- 4H-SiC (P63mc), Cr at the Si position (Cr_Si), 4H polytype, hexagonal (h) Si site, neutral, 2 unpaired electrons, 1e20 defects/cm³, averaged over directions: r2SCAN + T-matrix and Boltzmann transport (remark: this method missed its lab check; leaves out scattering by the defect's spin or reorientation) reduction in lattice thermal conductivity at 300 K 42 %, defect-induced thermal resistivity at 300 K 1.7 m K/kW
- vacuum-separated Hf0.5Zr0.5O2 (101) slab containing 4 cation planes and constructed from the tetragonal structure (space group P42/nmc), indexed on a 3.6 × 3.6 × 5.2 Å cell, Hf and Zr in alternate planes, bare: r2SCAN+rVV10 (remark: not checked against measurements; the k-mesh can miss a band edge) higher of the two faces' vacuum levels minus the valence band edge energy 7.15 eV, ionization energy of the surface with the lower vacuum level 7.13 eV, electron affinity (E_vac − E_C), higher-E_vac face 2.76 eV, χ (surface with lower E_vac) 2.74 eV, theoretical bandgap energy (counting any surface states) 4.4 eV
- a-SiO2 slab with 4.1 surface OH per nm², reaction C6H4N3* + H2 → benzotriazole + H* at a full inhibitor layer of benzotriazole (bound by benzotriazole + OH* → C6H4N3* + H2O; 2.1 per nm²), 1.45 nm² cell, gas at 10 Pa: transition-state theory on ωB97M-V//r2SCAN+rVV10 (remark: r2SCAN+rVV10 missed its lab check on layers' densities and losses; one patch of a glass that a learned potential made; the slab has a lower form) E_a(from adsorbed state, 250 °C) in the Arrhenius rate law 1.72 eV, base-10 logarithm of the unimolecular rate constant from the adsorbed state in s⁻¹ at 250 °C -7.2, decadic logarithm of the reverse reaction rate constant, k in s⁻¹, at 250 °C -2.7, Arrhenius activation energy of the gaseous product's desorption step, 250 °C 0.86 eV, log10 of the desorption rate constant of the gaseous product in s⁻¹ at 250 °C 9.0, log10 γ (γ = reaction probability per collision) at 250 °C -19.3
- amorphous HfO2 with 6.7 OH per nm², reaction O-[C4H12NSi]* + HfCp2Cl2 → O-Hf(C5H5)2Cl* + [C4H12NSi]Cl (HfCp2Cl2 = dichlorobis(cyclopentadienyl)hafnium) at a full inhibitor layer of bis(dimethylamino)dimethylsilane (bound by SiMe2(NMe2)2 + H* → SiC4H12N* + C2H7N; 1.7 per nm²), less one molecule per cell,, 1.19 nm² cell: optB88-vdW//r2SCAN+rVV10 (remark: not checked against measurements; one patch of a glass that a learned potential made) reaction energy to the adsorbed products, relative to the separated reactants 0.59 eV, reaction energy from the separated reactants to the separated products 0.70 eV